With DFT-r2SCAN, we obtain for pyrochlore In2Pt2O7 a position of the strongest infrared absorption band of 678 1/cm, an integrated molar absorption coefficient of the strongest IR band of 2621 km/mol, a sum of IR intensities of 5283 km/mol and an ω_LO,max of 723 1/cm.

With r2SCAN+U and HSE06, we obtain for WScMg2O6 (space group P1, triclinic) a position of the strongest infrared absorption band of 464 1/cm, an integrated molar absorption coefficient of the strongest IR band of 928 km/mol, a sum of IR intensities of 10648 km/mol and an ω_LO,max of 830 1/cm.

Calculations on InSiSe3 (space group P-31m) with r2SCAN+rVV10 and r2SCAN yield a position of the strongest infrared absorption band of 416 1/cm, an integrated molar absorption coefficient of the strongest IR band of 629 km/mol, a sum of IR intensities of 1215 km/mol and an ω_LO,max of 434 1/cm.

With DFT-r2SCAN, we obtain for Li3AuO3 (space group P42/mnm) a position of the strongest infrared absorption band of 580 1/cm, an integrated molar absorption coefficient of the strongest IR band of 614 km/mol, a sum of IR intensities of 3370 km/mol and an ω_LO,max of 686 1/cm.

Calculations on zinc indium telluride (space group I-42m, tetragonal) with r2SCAN+rVV10 and r2SCAN yield a position of the strongest infrared absorption band of 160 1/cm, an integrated molar absorption coefficient of the strongest IR band of 450 km/mol, a sum of IR intensities of 961 km/mol and an ω_LO,max of 196 1/cm.

Calculations on MnBaKO4 (space group Pnma, orthorhombic) with r2SCAN+U and HSE06 yield a position of the strongest infrared absorption band of 779 1/cm, an integrated molar absorption coefficient of the strongest IR band of 1148 km/mol, a sum of IR intensities of 3993 km/mol and an ω_LO,max of 874 1/cm.

With PBEsol+U, we obtain for Mn2BaP2 (space group I4/mmm, tetragonal) a position of the strongest infrared absorption band of 263 1/cm, an integrated molar absorption coefficient of the strongest IR band of 1368 km/mol, a sum of IR intensities of 2037 km/mol and an ω_LO,max of 313 1/cm.

Calculations on MgMoO4 (space group P2/c) with DFT-r2SCAN yield a position of the strongest infrared absorption band of 665 1/cm, an integrated molar absorption coefficient of the strongest IR band of 1327 km/mol, a sum of IR intensities of 6476 km/mol and an ω_LO,max of 899 1/cm.

Calculations on CsC3ON3 (space group P2_1/c, monoclinic) with DFT-r2SCAN yield a position of the strongest infrared absorption band of 1225 1/cm, an integrated molar absorption coefficient of the strongest IR band of 505 km/mol, a sum of IR intensities of 1839 km/mol and an ω_LO,max of 2272 1/cm.

Calculations on BaSn(BO3)2 (space group R-3) with DFT-r2SCAN yield a position of the strongest infrared absorption band of 1239 1/cm, an integrated molar absorption coefficient of the strongest IR band of 5769 km/mol, a sum of IR intensities of 8237 km/mol and an ω_LO,max of 1383 1/cm.

Calculations on Zn2B2O5 (space group P-1, triclinic) with DFT-r2SCAN yield a position of the strongest infrared absorption band of 1375 1/cm, an integrated molar absorption coefficient of the strongest IR band of 2162 km/mol, a sum of IR intensities of 7363 km/mol and an ω_LO,max of 1538 1/cm.

Calculations on CZTS (space group Pmn2_1, orthorhombic) with DFT-r2SCAN yield a position of the strongest infrared absorption band of 244 1/cm, an integrated molar absorption coefficient of the strongest IR band of 284 km/mol, a sum of IR intensities of 1617 km/mol and an ω_LO,max of 362 1/cm.

With DFT-r2SCAN, we obtain for teepleite (Na2BO4H4Cl) a position of the strongest infrared absorption band of 3664 1/cm, an integrated molar absorption coefficient of the strongest IR band of 1463 km/mol, a sum of IR intensities of 5518 km/mol and an ω_LO,max of 3707 1/cm.

With DFT-r2SCAN, we obtain for NASICON-type silver zirconium phosphate a position of the strongest infrared absorption band of 1000 1/cm, an integrated molar absorption coefficient of the strongest IR band of 9702 km/mol, a sum of IR intensities of 21487 km/mol and an ω_LO,max of 1240 1/cm.

Calculations on rhodium phosphate (space group Imma, orthorhombic) with DFT-r2SCAN yield a position of the strongest infrared absorption band of 1171 1/cm, an integrated molar absorption coefficient of the strongest IR band of 1313 km/mol, a sum of IR intensities of 4959 km/mol and an ω_LO,max of 1259 1/cm.

Calculations on CaSrBa2Te4 (space group P2/m, monoclinic) with r2SCAN+rVV10 and r2SCAN yield a position of the strongest infrared absorption band of 125 1/cm, an integrated molar absorption coefficient of the strongest IR band of 274 km/mol, a sum of IR intensities of 1432 km/mol and an ω_LO,max of 185 1/cm.